Calculated properties

Calculations on a neutral Ti vacancy in CaTiO3 (Imma) (40-atom cell) with r²SCAN yield a mean radial displacement of the defect's first coordination shell (positive outward) of 0.080 Å and a maximum change in position of a host atom of 0.256 Å.